WOF3 (P212121) by r2SCAN+U -> net moment 0.0 μB/atom
ScZrTa2C4 (I4/mmm) by r2SCAN -> electrons per atom (filled shells, Sc 3d) 1.9, electrons per atom (filled shells, Zr 4d) 2.8, electrons per atom (filled shells, Ta 5d) 3.6, electrons per atom (filled shells, C 2p) 3.4, band centre from the Fermi level (filled shells, C 2p) -3.54 eV
cubic LiLuPtPb (F-43m) by r2SCAN -> colour CIELAB (L*) 76, colour CIELAB (a*) 3, colour CIELAB (b*) -10, colour CIELAB (C*) 10
monoclinic MgPdZn11 (C2/m) by r2SCAN -> nearest neighbours (Zn–Zn) 2.53 Å, nearest neighbours (Pd–Zn) 2.57 Å, nearest neighbours (Mg–Zn) 3.06 Å
orthorhombic Ca8In2Bi (Immm) by r2SCAN -> resistivity times mean free path along worst axis 48.1 ×10⁻¹⁶ Ω m², spin polarisation of current -3 %
monoclinic Sc8Ag2Sn (C2/m) by r2SCAN -> log moment slope with log volume 0.17, hydrostatic bulk modulus 67.3 GPa
monoclinic Li3Pm2DyTe6 (C2/m) by r2SCAN+rVV10 (remark: 4f levels left out) -> energy above hull 0.0 meV/atom, density 5.86 g/cm³, formation energy with spin-orbit coupling -1.514 eV/atom
rhombohedral AcHI (R-3m) by r2SCAN+rVV10 -> field gradient Vzz (Ac) 0.61 ×10²¹ V/m², field gradient's asymmetry (Ac) 0.00, field gradient Vzz (H) 0.02 ×10²¹ V/m², field gradient Vzz (I) 4.65 ×10²¹ V/m², field gradient's asymmetry (I) 0.00, quadrupole coupling size (I) 77.4 MHz
monoclinic HfTi2TaN4 (P2/m) by r2SCAN -> absorption of a small sphere in water (400 to 700 nm) 50 μm²/μm³, absorption of a small sphere in water (700 to 1350 nm) 1.1 μm²/μm³
Chevrel phase ErMo6S8 by r2SCAN -> plasma frequency 1.50 eV, rms Fermi velocity 2.08 ×10⁵ m/s, resistivity times mean free path 46.9 ×10⁻¹⁶ Ω m², lowest plasma frequency 1.03 eV, highest plasma frequency 2.14 eV, resistivity times mean free path along best axis 22.7 ×10⁻¹⁶ Ω m²
orthorhombic Hf2CoB2 (Cmmm) by r2SCAN -> states at the Fermi level per eV per atom of its element (Hf 5d) 0.53, states at the Fermi level per eV per atom of its element (Co 3d) 0.32, states at the Fermi level per eV per atom of its element (B 2p) 0.12
monoclinic CeVBr6 (C2/m) by HSE06 -> computed least direct gap 1.61 eV